Simulation summary

compound	symmetry	system	experimental value	functional	remark	valence band maximum below the vacuum level [eV]
Sr3MgPtO6	R-3c	(01-12) surface, ending in O over SrMg, from the bulk band edges	-	r2SCAN meta-GGA	-	4.35
RuGa3	P42/mnm, tetragonal	(001) slab, Ga-terminated, with Ga beneath, from the bulk band edges	-	HSE06 hybrid DFT	-	4.26
Nb2Ir2InSb	I-42d, tetragonal	(110) slab, Nb2Ir2InSb-terminated, with Nb2Ir2InSb beneath, from the bulk band edges	-	HSE06 hybrid DFT	-	4.49
cubic perovskite barium tin oxide	-	(100) slab, SnO2-terminated, with BaO beneath, from the bulk band edges	BaSnO3 (Pm-3m): ionisation energy = 7.01 eV	r2SCAN meta-GGA	-	6.01
hexagonal InGaO3	P63/mmc	(0001) surface, ending in half a plane of GaO over O, from the bulk band edges	-	HSE06 hybrid DFT	-	8.00
B1 strontium telluride	-	(100) slab, SrTe-terminated, with SrTe beneath, from the bulk band edges	-	r2SCAN+rVV10	-	4.73
MgZn7Se8	F-43m, cubic	(110) slab, Zn4Se4-terminated, with MgZn3Se4 beneath, from the bulk band edges	-	r2SCAN meta-GGA	-	6.10
tetragonal platinum monosulfide	-	(101) slab, S-terminated, with 2 Pt beneath, from the bulk band edges	-	r2SCAN meta-GGA	-	5.81
Sr2Cu2ZnO2S2	I4/mmm, tetragonal	(101) slab, ZnO-terminated, with S beneath, from the bulk band edges	-	r2SCAN meta-GGA	-	4.36
Cu2CdGeSe3S	Cm, monoclinic	(010) slab, CdGeSeS-terminated, with CuSe beneath, from the bulk band edges	-	HSE06 hybrid DFT	-	5.55
RbV3O8	P21/m, monoclinic	(010) slab, terminated by O (out of VO), with V (out of VO), O, O, RbVO2, O, O and VO beneath, from the bulk band edges	-	HSE06 hybrid DFT	-	8.67
Ag2Pd(NO2)4	P21/c, monoclinic	(010) slab, Ag-terminated, with O (out of NO2), O, NO (out of NO2), N, O and Pd beneath, from the bulk band edges	-	HSE06 hybrid DFT	-	5.90
Mg3HgS4	Pmn21, orthorhombic	(100) slab, MgHgS2-terminated, with Mg2S2 beneath, from the bulk band edges	-	r2SCAN meta-GGA	-	6.68
Gd2WO6	P212121, orthorhombic	(010) slab, Gd-terminated, with O beneath, from the bulk band edges	-	HSE06 hybrid DFT	-	7.77
Gd2Ti2O7	C2/m	(110) surface, ending in O over O and Gd, from the bulk band edges	-	r2SCAN meta-GGA	-	7.03
ZnNi9O10	P-1, triclinic	(110) slab, Ni5O5-terminated, with ZnNi4O5 beneath, from the bulk band edges	-	r2SCAN+U	-	5.16
NaHoSe2	R-3m	(10-11) surface, ending in half a plane of Na over Se, from the bulk band edges	-	r2SCAN+rVV10	4f levels left out	5.20
Sc2TeSe2	Immm, orthorhombic	(011) slab, Se-terminated, with Sc beneath, from the bulk band edges	-	HSE06 hybrid DFT	-	5.72
Ag2Al2Te3Se	C2	(001) surface, ending in Ag over Te, from the bulk band edges	-	r2SCAN+rVV10	-	5.36
MnSnF6	R-3, rhombohedral	(10-14) slab, F-terminated, with F beneath, from the bulk band edges	-	r2SCAN+U	-	8.12
orthorhombic lanthanum yttrium oxide	-	(010) slab, terminated by a half-occupied layer of LaO, with O beneath, from the bulk band edges	-	r2SCAN meta-GGA	-	3.92
Rb2VO(P2O7)	P212121, orthorhombic	(001) slab, O-terminated, with O and O beneath, from the bulk band edges	-	r2SCAN+U	-	5.49
Ag2CdSiTeS3	Cm	(110) surface, ending in half a plane of Te over Ag, from the bulk band edges	-	r2SCAN meta-GGA	-	5.81
Rb4Fe2O5	C2/c, monoclinic	(010) slab, Rb-terminated, with Rb and 2 O beneath, from the bulk band edges	-	HSE06 hybrid DFT	-	3.52
In3GaP4	P-43m, cubic	(110) slab, P-terminated, with 2 In beneath, from the bulk band edges	-	r2SCAN meta-GGA	-	5.33
MgV4O10	P-1, triclinic	(001) slab, O-terminated, with V beneath, from the bulk band edges	-	r2SCAN+U	-	7.95
KMnF4·H2O	C2/c, monoclinic	(11-1) slab, H-terminated, with K beneath, from the bulk band edges	-	r2SCAN+U	-	6.01
anglesite (lead sulphate)	Pnma, orthorhombic	(210) slab, O-terminated, with O and PbSO2 beneath, from the bulk band edges	-	r2SCAN meta-GGA	-	7.79
NaMo6Cl13	P-1, triclinic	(001) slab, Na-terminated, with Cl beneath, from the bulk band edges	-	r2SCAN+U+rVV10	-	6.28
cubic Sc2O3	Ia-3	(111) surface, ending in 3 O over 3 O and 3 O, from the bulk band edges	-	HSE06 hybrid DFT	-	7.46
V4Co5Sb5	I-4, tetragonal	(110) slab, Sb-terminated, with Co beneath, from the bulk band edges	-	HSE06 hybrid DFT	-	5.01
TiSn3O8	Immm, orthorhombic	(010) slab, terminated by 2 O, with TiSn3O4 beneath, from the bulk band edges	-	HSE06 hybrid DFT	-	9.03